First-principles data

crystal & symmetry & case & method & effective mass of electrons [m₀] \\
\hline
LiZn2BO4 & Pnma & - & DFT (r2SCAN) & 0.42 \\
rhombohedral GeSb$_{2}$Te$_{4}$ & R3m & - & r²SCAN+D4 & 0.27 \\
smithsonite (ZnCO3) & R-3c & - & DFT (r2SCAN) & 0.69 \\
orthorhombic LaAcO$_{2}$Te & Cmcm & - & DFT (r2SCAN) & 0.64 \\
cubic Os$_{2}$HfSn & Fm$\bar{3}$m & - & DFT-PBE & 0.96 \\
rhombohedral Ca$_{3}$SbN & R$\bar{3}$m & - & r²SCAN, without spin-orbit coupling & 0.65 \\
In3PTe2 & R3m & - & DFT (r2SCAN) & 0.15 \\
tetragonal KHf$_{2}$N$_{3}$ & I4/mmm & - & DFT-PBE & 0.32 \\
tetragonal TlInSe$_{2}$ & I4/mcm & - & DFT (r2SCAN) & 0.44 \\
orthorhombic Tl$_{2}$InI$_{3}$ & Cmmm & - & r²SCAN+rVV10 & 0.39 \\
Cd2SeBr2 & P-3m1 & - & DFT (r2SCAN) & 0.36 \\
tetragonal K$_{2}$HgO$_{2}$ & I4/mmm & - & r²SCAN+rVV10 & 0.97 \\
rhombohedral LiSbTeO$_{6}$ & R3 & - & DFT (r2SCAN) & 0.55 \\
Ba2FeTaO6 & Fm-3m & - & DFT (r2SCAN) & 3.19 \\
rock-salt MgSe & - & - & DFT (r2SCAN) & 0.31 \\
V2O5 & C2/m & - & r²SCAN+rVV10 & 4.56 \\
double perovskite Ba$_{2}$InSbO$_{6}$ & - & - & DFT (r2SCAN) & 0.22 \\
tetragonal BaSrZnN$_{2}$ & P4/mmm & carriers: both & HSE06 with spin-orbit coupling where it matters & 0.67 \\
rhombohedral CsYTe$_{2}$ & R$\bar{3}$m & - & r²SCAN+rVV10 & 0.65 \\
TlAlSe2 & I4/mcm & - & r²SCAN+rVV10 & 0.29 \\
CaSnN2 & R-3m & - & DFT (r2SCAN) & 0.22 \\
monoclinic Li$_{4}$Ge$_{5}$O$_{12}$ & C2/c & - & DFT (r2SCAN) & 0.40 \\
monoclinic Pb$_{2}$CdO$_{2}$Cl$_{2}$ & C2/m & - & r²SCAN+rVV10 & 0.53 \\
BaSrO2 & I41/amd & - & DFT (r2SCAN) & 0.53 \\
orthorhombic Ga$_{2}$AsSeBr & Cmc2$_{1}$ & - & DFT (r2SCAN) & 0.23 \\
rhombohedral Rb$_{2}$Sn$_{2}$O$_{3}$ & R$\bar{3}$m & - & DFT (r2SCAN) & 0.48 \\
monoclinic CuInGe$_{2}$P$_{4}$ & Pc & - & DFT (r2SCAN) & 0.46 \\
trigonal AsPTe$_{2}$I$_{2}$ & P3m1 & - & DFT (r2SCAN) & 0.59 \\
orthorhombic CsPb$_{2}$Nb$_{3}$O$_{10}$ & Pmc2$_{1}$ & - & DFT (r2SCAN) & 0.67 \\
orthorhombic Li$_{3}$AgS$_{2}$ & Ibam & - & r²SCAN+rVV10 & 0.43 \\
monoclinic CdGeSiO$_{5}$ & C2/c & - & DFT (r2SCAN) & 0.34 \\
monoclinic Zn$_{2}$Sb$_{3}$I & C2/c & - & DFT (r2SCAN) & 0.27 \\